Computed values

We ran DFT (r2SCAN) on orthorhombic calcium iridium germanide (CaIrGe2) [Immm] and found that its states at the Fermi level per eV per atom of its element (Ca 3d) is 0.37, its states at the Fermi level per eV per atom of its element (Ir 5d) is 0.54, its states at the Fermi level per eV per atom of its element (Ge 4s) is 0.039 and its states at the Fermi level per eV per atom of its element (Ge 4p) is 0.45. When tetragonal ordered Ge0.5Si0.5O2 [I-4] is calculated with DFT (r2SCAN), the computed least direct gap slope with log volume is -2.80 eV and the hydrostatic bulk modulus is 26.9 GPa. We ran r2SCAN+U on triclinic Ni3Mn2CrP6O24 [P1] and found that its electrons per atom (filled shells, Ni 3d) is 8.1, its band centre from the Fermi level (filled shells, Ni 3d) is -2.81 eV, its electrons per atom (filled shells, Mn 3d) is 4.9, its band centre from the Fermi level (filled shells, Mn 3d) is -3.97 eV, its electrons per atom (filled shells, Cr 3d) is 3.9 and its band centre from the Fermi level (filled shells, Cr 3d) is -3.40 eV. When orthorhombic strontium palladium germanide (SrPd5Ge2) [Immm] is calculated with DFT (r2SCAN), the formation energy is -0.63 eV per atom.